m-hafnium(IV) oxide, Al substitutional on Hf adjacent to a Sc substitutional on Hf, charge -1, spin 1/2, about C1 symmetry, nucleus: Hf with 7 O at 2.04 to 2.25 Å, 6.7 Å from the atom with the most spin
functional: PBEsol on HSE06 geometries
remark: this charge is never the stable one; the isotropic part lacks core polarization
isotropic ¹⁷⁷Hf hyperfine coupling a: 2.07 MHz
axial ¹⁷⁷Hf hyperfine coupling b (A∥ = a + 2b): 0.30 MHz